Within PBE, rhombohedral LaAgO3 (R-3c, no. 167) (initial space group R3c) (remark: doubtful) is found to have an electronic density of states near the Fermi level (within about 0.2 eV) of 0.199 states/eV per atom. Within PBEsol, tetragonal ordered Al0.5Ga0.5As (P-4m2, no. 115) (under biaxial strain of -0.8% in the (001) plane) is found to have a strain energy of 1.088 meV atom⁻¹ and an average in-plane stress (σ_xx + σ_yy)/2 (tensile > 0) of -0.913 GPa. CdCl2-type NiI2 was studied in rev-vdW-DF2 (remark: not the ground state), where its average volume per atom equals 28.9 Å³ per atom. hexagonal ordered Ba0.5Ca0.5O (P-6m2, no. 187) was studied in rigid-ion Morse (force field), where its lowest zone-centre optic mode frequency (negative when imaginary) equals 128.8 1/cm.